First-principles data

hexagonal GaN, zinc–vacancy defect pair (Zn$_{\mathrm{Ga}}$–V$_{\mathrm{N}}$), charge +1, spin 1/2, about Cs symmetry, nucleus: Ga with 4 N at 1.93 to 1.98 Å, 3.07 Å from the atom with the most spin, mean of 2 alike by HSE (remark: this charge is never the stable one; rough, as it's sensitive to the k-mesh; the isotropic part lacks core polarization) => principal ⁶⁹Ga hyperfine value (smallest in size) 19.1 MHz, principal ⁶⁹Ga hyperfine value (middle in size) 19.4 MHz, principal ⁶⁹Ga hyperfine value (largest in size) 24.0 MHz